{"formula": "AuAgMgCa", "sg": "F-43m", "xc": "r2SCAN", "shear modulus of elasticity [GPa]": 13, "Young's modulus of elasticity [GPa]": 38}
{"formula": "CuYBaTe3", "sg": "Cmcm", "xc": "r²SCAN+rVV10", "shear modulus of elasticity [GPa]": 21, "Young's modulus of elasticity [GPa]": 55}
{"formula": "ZrSe", "sg": "P6_3/mmc", "xc": "r2SCAN", "shear modulus of elasticity [GPa]": 71, "Young's modulus of elasticity [GPa]": 179}
{"formula": "ZrCuSiAs-type LaZnAsO", "sg": "P4/nmm", "xc": "r²SCAN+rVV10", "shear modulus of elasticity [GPa]": 45, "Young's modulus of elasticity [GPa]": 113}
{"formula": "Be2Ni3Gd", "sg": "P6/mmm", "xc": "r2SCAN", "shear modulus of elasticity [GPa]": 80.2, "Young's modulus of elasticity [GPa]": 202}
{"formula": "Zn3Rh2Na", "sg": "P6/mmm", "xc": "r2SCAN", "shear modulus of elasticity [GPa]": 44, "Young's modulus of elasticity [GPa]": 114}
{"formula": "FeZnBTe4O12", "sg": "I2_12_12_1", "xc": "r²SCAN+U", "shear modulus of elasticity [GPa]": 21.4, "Young's modulus of elasticity [GPa]": 52.1}
{"formula": "NbAgRb2S4", "sg": "Fddd", "xc": "r2SCAN", "shear modulus of elasticity [GPa]": 9, "Young's modulus of elasticity [GPa]": 23}
{"formula": "ScKS2", "sg": "P6_3/mmc", "xc": "r²SCAN+rVV10", "shear modulus of elasticity [GPa]": 35.3, "Young's modulus of elasticity [GPa]": 87.4}
{"formula": "BaSrTi2O6", "sg": "R3m", "xc": "r2SCAN", "shear modulus of elasticity [GPa]": 62, "Young's modulus of elasticity [GPa]": 162}
{"formula": "CsGaGeO4", "sg": "P63", "xc": "r²SCAN+rVV10", "shear modulus of elasticity [GPa]": 30, "Young's modulus of elasticity [GPa]": 78}
{"formula": "SnPd4Sb12", "sg": "Im-3", "xc": "r2SCAN", "shear modulus of elasticity [GPa]": 24, "Young's modulus of elasticity [GPa]": 64}
{"formula": "In7Sc", "sg": "Fm-3m", "xc": "r2SCAN", "shear modulus of elasticity [GPa]": 7, "Young's modulus of elasticity [GPa]": 21}
{"formula": "pyrite-type PbO2", "sg": "Pa-3", "xc": "PBE", "shear modulus of elasticity [GPa]": 53, "Young's modulus of elasticity [GPa]": 141}
{"formula": "LiGaSi", "sg": "F-43m", "xc": "PBE", "shear modulus of elasticity [GPa]": 47, "Young's modulus of elasticity [GPa]": 112}
{"formula": "OsCaB", "sg": "P6_3/mmc", "xc": "r2SCAN", "shear modulus of elasticity [GPa]": 46, "Young's modulus of elasticity [GPa]": 122}
{"formula": "Sm2CrN3", "sg": "Immm", "xc": "PBE", "shear modulus of elasticity [GPa]": 108, "Young's modulus of elasticity [GPa]": 265}
{"formula": "CaGeB3", "sg": "C2/m", "xc": "PBE", "shear modulus of elasticity [GPa]": 64, "Young's modulus of elasticity [GPa]": 160}
{"formula": "Sr2Bi", "sg": "I4/mmm", "xc": "r2SCAN", "shear modulus of elasticity [GPa]": 20.5, "Young's modulus of elasticity [GPa]": 49}
{"formula": "CrTiAs", "sg": "I4/mmm", "xc": "r2SCAN", "shear modulus of elasticity [GPa]": 63, "Young's modulus of elasticity [GPa]": 161}
{"formula": "TlHgBr3", "sg": "Pnma", "xc": "r²SCAN+rVV10", "shear modulus of elasticity [GPa]": 8, "Young's modulus of elasticity [GPa]": 20}
{"formula": "Rh4NaCsAs4", "sg": "P4/mmm", "xc": "r2SCAN", "shear modulus of elasticity [GPa]": 19, "Young's modulus of elasticity [GPa]": 50}
{"formula": "Al2CaO4", "sg": "P-1", "xc": "r2SCAN", "shear modulus of elasticity [GPa]": 81, "Young's modulus of elasticity [GPa]": 207}
{"formula": "Fe2KS3", "sg": "Cmcm", "xc": "r2SCAN", "shear modulus of elasticity [GPa]": 11, "Young's modulus of elasticity [GPa]": 29}